DFT results

- orthorhombic zirconium titanate (Cmmm, no. 65), (001)-plane biaxial strain: +2%: DFT-PBE maximum first-shell Ti–neighbour separation r$_{max}$ 2.022 Å, lattice strain perpendicular to the (001) planes -1.206 %
- monoclinic Ti$_4$CN$_3$ (C2/m, no. 12), -0.8% strain applied along the [100] axis: DFT-PBEsol maximum first-shell Ti–neighbour separation r$_{max}$ 2.126 Å, mean strain normal to the load axis 0.197 %